Simulation summary

crystal; symmetry; method; E_form [eV per atom]
tin sesquiselenide; R-3c; r2SCAN+rVV10; -0.33
Bi2Sr6SbN; P2_1/c; r2SCAN+rVV10; -1.03
Np2Fr2O7; C2/m; r2SCAN+U; -2.74
AuBa4Se3; Pm-3m; r2SCAN+rVV10; -1.90
Tl8TeCl6; R-3; r2SCAN+rVV10; -0.95
Co9Sc2La; R-3m; r2SCAN meta-GGA; -0.11
OsNdCeI; R3m; r2SCAN+rVV10; -0.67
Zn2Ir2B; Cmcm; r2SCAN meta-GGA; -0.33
Pt4NiSr2Si3; P-4m2; r2SCAN meta-GGA; -0.85
IrCoTi4; P4/mmm; r2SCAN meta-GGA; -0.51
Cu2TmDyO4; P-3m1; r2SCAN meta-GGA; -2.64
C3H4N2S; Pbca; r2SCAN+rVV10; -0.04
Al3Ir2NiHf3; P-62m; r2SCAN meta-GGA; -0.91
AuPd8Fe2; C2/m; r2SCAN meta-GGA; -0.14
SrPd4Si4; P42/nmc; r2SCAN meta-GGA; -0.62
Mn3TlSe5; C2/m; r2SCAN meta-GGA; -0.73